formula; case; functional; Si Bader charge q (ground state) [e]; Δq_Bader(Si) relative to the pristine bulk [e]
alpha-quartz SiO2; complex formed by a S-on-O substitution and a B-on-Si substitution, charge -1, atom: Si with 3 O at 1.63 to 1.64 Å and 1 S at 2.04 Å, 2.0 Å from the defect; DFT-r2SCAN; 3.09; -0.14